Calculated properties

Q: What does r2SCAN+rVV10 give for Cu2BeSiTe4 (I-42m, No. 121)?
A: The formation energy from the elements is -0.17 eV/atom.

Task: estimate the r²SCAN result for GdAlO2 (P21/c, No. 14) (remark: the magnetic order is undecided).
Answer: site magnetic moment (max.) 7.24 μB, saturation magnetization 0.00 T, abs((N_↑ − N_↓)/(N_↑ + N_↓)) at E_F 0.00 % and energy change from FM to the most stable non-FM ordering -11 meV per magnetic atom